Calculated properties

Task: estimate the r2SCAN with semicore states result for an In atom (bonded to 6 O at 2.06 to 2.36 Å) in amorphous indium-zinc oxide (1:2 In:Zn) (quenched, defect-free, sample ID 5) (remark: such values missed their lab check, which had only other elements; a learned potential made the glass; the sign means little, as η is near 1).
Answer: C_Q (e²qQ/h) of ¹¹⁵In 173 MHz

Q: What does LAK on r2SCAN geometries give for an In atom (bonded to 6 O; 3.91 Å from the defect) at an O vacancy holding one H (charge -1; as H on metal; the missing O was bonded to 3 In; nearest metals In at 1.8 Å, In at 2.1 Å, In at 2.4 Å, In at 3.4 Å and In at 3.6 Å) in amorphous indium-zinc oxide (5:1 In:Zn) (remark: such values missed their lab check, which had only other elements; a learned potential made the glass; it may ionize in a larger cell; metals trap two of the electrons, and in HSE06 such forms are almost never as stable as charge +1; the sign means little, as η is near 1)?
A: The C_Q (e²qQ/h) of ¹¹⁵In is -152 MHz.

Task: estimate the LAK on r2SCAN geometries result for an In atom (with a share of the trapped electrons; neighbours O at 2.15, 2.29, 2.29, 2.36 and 2.38 Å; nearest metal Zn at 2.79 Å; 3.97 Å from the defect) at an O vacancy holding one H (charge -1; as H on metal; the missing O was bonded to 1 In and 2 Zn; nearest metals Zn at 1.8 Å, In at 2.4 Å, Zn at 2.4 Å, In at 3.4 Å and Zn at 3.7 Å) in amorphous indium-zinc oxide (1:1 In:Zn) (remark: such values missed their lab check, which had only other elements; a learned potential made the glass; it may ionize in a larger cell; metals trap two of the electrons, and in HSE06 such forms are almost never as stable as charge +1).
Answer: C_Q (e²qQ/h) of ¹¹⁵In 219 MHz and asymmetry parameter η of the electric field gradient tensor 0.40

Q: What does LAK on r2SCAN geometries give for an In atom (neighbours O at 2.02, 2.05, 2.06, 2.22 and 2.30 Å; nearest metal Zn at 2.84 Å; 3.43 Å from the defect) at an O vacancy (charge +2; the missing O was bonded to 2 In and 2 Zn; nearest metals In at 2.2 Å, Zn at 2.5 Å, Zn at 2.5 Å, Zn at 2.9 Å and Zn at 3.2 Å) in amorphous In-Ga-Zn-O (In:Ga:Zn = 5:1:6) (remark: such values missed their lab check, which had only other elements; a learned potential made the glass; includes a lasting rearrangement of the glass)?
A: The C_Q (e²qQ/h) of ¹¹⁵In is 250 MHz and the asymmetry parameter η of the electric field gradient tensor is 0.39.

Task: estimate the LAK on r2SCAN geometries result for an In atom (neighbours O at 2.03, 2.09, 2.12 and 2.39 Å; H at 1.80 Å; nearest metal Zn at 3.25 Å; 1.8 Å from the defect) at an O vacancy holding two H (charge 0; as two H on metals; the missing O was bonded to 2 In, 1 Ga and 1 Zn; nearest metals Zn at 2.1 Å, Ga at 2.1 Å, In at 2.2 Å, In at 2.3 Å and In at 3.4 Å) in amorphous In-Ga-Zn oxide (In:Ga:Zn = 5:1:3) (remark: such values missed their lab check, which had only other elements; a learned potential made the glass).
Answer: C_Q (e²qQ/h) of ¹¹⁵In -160 MHz and asymmetry parameter η of the electric field gradient tensor 0.50

Task: estimate the r2SCAN with semicore states result for an In atom (bonded to 6 O at 2.06 to 2.31 Å) in amorphous In-Ga-Zn-O (In:Ga:Zn = 2:1:3) (quenched, defect-free, sample ID 6) (remark: such values missed their lab check, which had only other elements; a learned potential made the glass).
Answer: C_Q (e²qQ/h) of ¹¹⁵In -172 MHz

Task: estimate the HSE06 on r2SCAN geometries result for an In atom (bonded to 6 O; 3.36 Å from the defect) at interstitial H (charge -1; as H on metal; nearest metals In at 1.8 Å, In at 2.1 Å, Zn at 3.0 Å, In at 3.1 Å and In at 3.4 Å) in amorphous In-Ga-Zn-O (In:Ga:Zn = 4:1:1) (remark: such values missed their lab check, which had only other elements; a learned potential made the glass; usually not the lowest form at this charge; the sign means little, as η is near 1).
Answer: C_Q (e²qQ/h) of ¹¹⁵In 230 MHz

Q: What does HSE06 on r2SCAN geometries give for an In atom (neighbours O at 2.09, 2.17, 2.19 and 2.22 Å; H at 1.74 Å; nearest metal In at 3.27 Å; 1.74 Å from the defect) at interstitial H (charge -1; as H on metal; nearest metals In at 1.7 Å, In at 2.0 Å, In at 3.1 Å, In at 3.5 Å and Ga at 3.7 Å) in amorphous In-Ga-Zn-O (In:Ga:Zn = 10:1:1) (remark: such values missed their lab check, which had only other elements; a learned potential made the glass; usually not the lowest form at this charge)?
A: The C_Q (e²qQ/h) of ¹¹⁵In is -292 MHz and the asymmetry parameter η of the electric field gradient tensor is 0.23.

Q: What does HSE06 on r2SCAN geometries give for an In atom (bonded to 5 O; 3.92 Å from the defect) at an O vacancy (charge 0; the missing O was bonded to 4 In; nearest metals In at 2.0 Å, In at 2.0 Å, In at 2.5 Å, In at 2.6 Å and In at 3.3 Å) in amorphous indium-zinc oxide (2:1 In:Zn) (remark: such values missed their lab check, which had only other elements; a learned potential made the glass; it may ionize in a larger cell; includes a lasting rearrangement of the glass)?
A: The C_Q (e²qQ/h) of ¹¹⁵In is -247 MHz.

Task: estimate the LAK on r2SCAN geometries result for an In atom (bonded to 6 O; 2.43 Å from the defect) at an O vacancy holding two H (charge +2; as one H on metal and a hydroxyl; the missing O was bonded to 3 Ga; nearest metals Ga at 1.9 Å, Ga at 2.2 Å, Ga at 2.3 Å, In at 3.5 Å and Ga at 3.7 Å) in amorphous indium-gallium oxide (1:5 In:Ga) (remark: such values missed their lab check, which had only other elements; a learned potential made the glass).
Answer: C_Q (e²qQ/h) of ¹¹⁵In 206 MHz

Task: estimate the HSE06 on r2SCAN geometries result for an In atom (bonded to 6 O; 3.49 Å from the defect) at an O vacancy holding one H (charge +1; as H on metal; the missing O was bonded to 1 In and 2 Ga; nearest metals Ga at 1.8 Å, Ga at 2.0 Å, In at 2.6 Å, In at 3.3 Å and In at 3.3 Å) in amorphous indium-gallium oxide (2:1 In:Ga) (remark: such values missed their lab check, which had only other elements; a learned potential made the glass).
Answer: C_Q (e²qQ/h) of ¹¹⁵In 268 MHz

Q: What does HSE06 on r2SCAN geometries give for an In atom (neighbours O at 2.06, 2.08, 2.08, 2.17 and 2.18 Å; nearest metal In at 3.27 Å; 2.61 Å from the defect) at interstitial H (charge +1; as a hydroxyl; nearest metals In at 2.5 Å, In at 2.6 Å, In at 2.7 Å, Ga at 2.8 Å and Ga at 2.8 Å) in amorphous In-Ga oxide (In:Ga = 1:1) (remark: such values missed their lab check, which had only other elements; a learned potential made the glass; includes a lasting rearrangement of the glass)?
A: The C_Q (e²qQ/h) of ¹¹⁵In is 189 MHz and the asymmetry parameter η of the electric field gradient tensor is 0.47.

Q: What does r²SCAN give for an In atom (with a share of the trapped electrons; neighbours O at 2.13, 2.21, 2.41 and 2.52 Å; nearest metal In at 2.87 Å; 5.37 Å from the defect) at interstitial H (charge -1; as a hydroxyl; nearest metals Ga at 2.3 Å, Zn at 2.6 Å, In at 2.7 Å, Ga at 2.7 Å and Ga at 3.0 Å) in amorphous In-Ga-Zn-O (In:Ga:Zn = 3:2:1) (remark: such values missed their lab check, which had only other elements; a learned potential made the glass; it may ionize in a larger cell; metals trap two of the electrons, and in HSE06 such forms are almost never as stable as charge +1; the sign means little, as η is near 1)?
A: The C_Q (e²qQ/h) of ¹¹⁵In is -231 MHz and the asymmetry parameter η of the electric field gradient tensor is 0.99.

Task: estimate the LAK on r2SCAN geometries result for an In atom (bonded to 6 O; 2.99 Å from the defect) at interstitial H (charge +1; as a hydroxyl; nearest metals In at 2.4 Å, In at 2.6 Å, In at 2.7 Å, In at 2.9 Å and In at 3.0 Å) in amorphous In2O3 (remark: such values missed their lab check, which had only other elements; a learned potential made the glass).
Answer: C_Q (e²qQ/h) of ¹¹⁵In 227 MHz